r2SCAN+rVV10 predicts that a cubic scandium arsenide (100)/cubic vanadium nitride (100) stack has a work of separation of 1.00 J/m², a shortest distance across of 2.31 Å and a contact potential of 0.571 eV.
r2SCAN+rVV10 with HSE06 band edges predicts that Fm-3m Ag(100) on P21/c ZrO2(110) (remark: this method failed a lab check: a barrier's change between two metals on one substrate) has an electron barrier of 1.82 eV and a hole barrier of 3.38 eV.
r2SCAN+rVV10 gives a cubic SrMg (100)/hexagonal ruthenium (101̄0) stack, coincidence cell 4 a work of separation of 3.23 J/m², a shortest distance across of 2.52 Å and a contact potential of -1.40 eV.
r2SCAN+rVV10 predicts that monolayer phosphorene on VTe2 has a unrelaxed work of separation of 0.313 J/m², a spacing of 3.57 Å, a work function of the contact of 4.79 eV and a change of vacuum level on adding the sheet of 0.100 eV.
r2SCAN+rVV10 with HSE06 band edges predicts that monoclinic hafnium tritelluride (001)/rhombohedral gallium germanium telluride (0001) (remark: this method failed a lab check: a barrier's change between two metals on one substrate) has an electron barrier of 1.02 eV and a hole barrier of -0.214 eV.
r2SCAN+rVV10 predicts that an orthorhombic cesium lead bromide (010)/cubic indium phosphide (110) stack, coincidence cell 2 has a work of separation of 0.564 J/m², a shortest distance across of 2.66 Å and an interface dipole of -0.282 eV.
r2SCAN+rVV10 gives a rhombohedral praseodymium aluminate (101̄4)/monoclinic lanthanum disilicate (011) stack, coincidence cell 2 a work of separation of 1.12 J/m², a shortest distance across of 2.27 Å and an interface dipole of 2.13 eV.
r2SCAN+rVV10 gives an orthorhombic arsenic pentoxide (110)/cubic carbon (111) stack, coincidence cell 2 a shortest distance across of 1.38 Å.
r2SCAN+rVV10 predicts that Pnma GeS(100) on R-3m Sb2Te3(0001) has a work of separation of 0.332 J/m², a shortest distance across of 3.58 Å and an interface dipole of 0.00449 eV.
r2SCAN+rVV10 gives Fm-3m Rb2Te(111) on P-3m1 SrZn2P2(0001) a work of separation of 0.365 J/m², a shortest distance across of 2.90 Å and an interface dipole of -2.20 eV.
r2SCAN+rVV10 predicts that a hexagonal cobalt (101̄1)/orthorhombic Si₂CN₄ (100) stack (remark: this method failed a lab check: work of separation) has a work of separation of 1.82 J/m².
r2SCAN+rVV10 with HSE06 band edges predicts that P63/mmc InGaO3(10-12) on Fm-3m PbTe(110), fit 2 has a valence offset (film less substrate) of -3.45 eV and a conduction offset (film less substrate) of -0.538 eV.
HSE06 + spin-orbit coupling predicts that a gallium arsenide/InGaAs (43.75% In) heterostructure, coherently strained to (001)-oriented In₀.₄₃₇₅Ga₀.₅₆₂₅As has an electron barrier from the first layer into the second of -0.229 eV, a hole barrier from the first layer into the second of 0.132 eV, a calculated first layer's gap of 0.806 eV and a calculated second layer's gap of 0.710 eV.
r2SCAN+rVV10 with HSE06 band edges gives tetragonal silver gallium telluride (110) covered by cubic potassium sulfide (111) a valence offset (film less substrate) of -0.493 eV and a conduction offset (film less substrate) of 1.80 eV.
r2SCAN predicts that Zr₂PbC MAX phase has a shear modulus of 76 GPa and a Young's modulus of 190 GPa.
r2SCAN+rVV10 predicts that a cubic yttrium hexaboride (110)/orthorhombic potassium trisulfide (100) stack (remark: this method failed a lab check: work of separation) has a work of separation of 1.45 J/m².
r2SCAN+rVV10 with HSE06 band edges predicts that Fm-3m K2Pt(111) on R-3c Al2O3(0001), fit 2 has a valence offset (film less substrate) of 2.09 eV and a conduction offset (film less substrate) of -4.28 eV.
HSE06 with r2SCAN's spin-orbit shift predicts that 1L-gallium selenide/1L-antimony triiodide has a calculated lower sheet's gap of 2.42 eV and a calculated upper sheet's gap of 2.98 eV.
r2SCAN predicts that LiCu₃ [I4/mmm, no. 139] has a formation energy of 0.00 eV per atom.
r2SCAN+rVV10 gives a rhombohedral PtCoO₂ (0001)/hexagonal tungsten diselenide (0001) stack a shortest distance across of 2.41 Å and an interface dipole of 0.962 eV.
HSE06 + spin-orbit coupling gives a germanium/Si₀.₁₈₇₅Ge₀.₆₈₇₅Sn₀.₁₂₅ heterostructure, coherently strained to (001)-oriented Si₀.₃₁₂₅Ge₀.₆₈₇₅ an electron barrier from the first layer into the second of -0.0749 eV, a hole barrier from the first layer into the second of -0.0681 eV, a calculated first layer's gap of 0.699 eV and a calculated second layer's gap of 0.556 eV.
r2SCAN+rVV10 with HSE06 band edges predicts that 1L-Mo₀.₅W₀.₅S₂/1L-PtSSe has an electron barrier from the lower sheet into the upper of -0.0712 eV.
r2SCAN+rVV10 gives a cubic niobium (111)/cubic vanadium dihydride (111) stack a work of separation of 3.06 J/m², a shortest distance across of 1.97 Å and a contact potential of -0.819 eV.
r2SCAN+rVV10 predicts that P-3m1 Ta2C(0001) on P42/nmc HgI2(001) (remark: this method failed a lab check: work of separation) has a work of separation of 2.10 J/m².
r2SCAN+rVV10 with HSE06 band edges predicts that rhombohedral Zr₃O (0001)/orthorhombic AlGaN₂ (100) [wurtzite (11-20)] (remark: this method failed a lab check: a barrier's change between two metals on one substrate) has an electron barrier of 1.64 eV and a hole barrier of 2.75 eV.
r2SCAN+rVV10 gives an orthorhombic Li₂PdO₂ (011)/tetragonal tin dioxide (101) stack a work of separation of 1.55 J/m², a shortest distance across of 1.78 Å and an interface dipole of -2.29 eV.
r2SCAN gives Li2AuSn [F-43m] a density of 8.05 g/cm³, an energy above competing phases of -56 meV/atom, a cohesive energy of 3.01 eV/atom and a states at Fermi level of 0.24 per eV per atom.
r2SCAN with HSE06 band edges gives the iron germanide–indium phosphide (100) interface (remark: this method failed a lab check: a barrier's change between two contacts on one III–V crystal; this method failed a lab check: a barrier's change between two nitrides or other such compounds on Si or Ge) an electron barrier of 0.384 eV and a hole barrier of 0.952 eV.
HSE06 + spin-orbit coupling predicts that a gallium arsenide/InGaAs (12.5% In) heterostructure, coherently strained to (001)-oriented In₀.₁₂₅Ga₀.₈₇₅As has an electron barrier from the first layer into the second of -0.137 eV, a hole barrier from the first layer into the second of 0.0165 eV, a calculated first layer's gap of 1.17 eV and a calculated second layer's gap of 1.05 eV.
a dielectric-dependent hybrid + spin-orbit coupling predicts that a barium zirconate/lanthanum indate heterostructure, coherently strained to (001)-oriented BaZrO₃ (remark: this method failed a lab check: barrier for electrons) has an electron barrier from the first layer into the second of -0.236 eV.
r2SCAN+rVV10 gives P63/mmc Mg(0001) on P4/nmm SrHCl(001) a shortest distance across of 3.02 Å and an interface dipole of 0.183 eV.
r2SCAN+rVV10 gives a cubic yttrium antimonide (100)/tungsten (110) [Im3̄m] stack, coincidence cell 2 a work of separation of 2.50 J/m², a shortest distance across of 2.70 Å and a contact potential of -0.880 eV.